DFT results

bare (110)-oriented molybdenum surface, surface Mo atom (bonded to 10 Mo, and to Cl and Al of the adsorbate; 0.1 Å above the adsorbate-free surface's top heavy atom; one of 2 alike) beside reacted AlMeCl2 (split into CH3Al (on Mo) and 2 × Cl (on Mo)), adsorbed at a surface density of 0.89 × 10¹⁴ per cm²
functional: r2SCAN ΔSCF on r2SCAN+rVV10 geometries
remark: its lab check passed, but had no case like this; other products may be lower
core-level Mo 3d5/2 binding energy (from the Fermi level, calibrated to one measured line): 227.68 eV
core-level Mo 3d5/2 binding-energy shift (relative to the substrate's own line): -0.22 eV
initial-state part of the Mo 3d5/2 shift (relative to the substrate's own line): -0.11 eV
final-state (screening) part of the Mo 3d5/2 shift (relative to the substrate's own line): -0.11 eV